Ag-Sn compound Ag3Sn [Pm-3m, no. 221] by PBEsol => volumetric mass density 10.11 g cm⁻³, mean NN distance 2.950 Å, a-axis length 4.172 Å, ⟨d_NN⟩ (Sn site, 12-fold coordination) 2.950 Å [lab value: Ag3Sn (Pmmn): density = 9.83 g/cm³ (aged filings)]
L12 ScPd3 [Pm-3m] by PBEsol => DOS near E_F (about ±0.2 eV) 0.665 states/eV per atom, average electron speed at the Fermi level 3.682 10⁵ m/s, Drude plasma energy ħω_p averaged over directions 4.826 eV, (ρλ)_avg over directions 11.09 10⁻¹⁶ Ω m²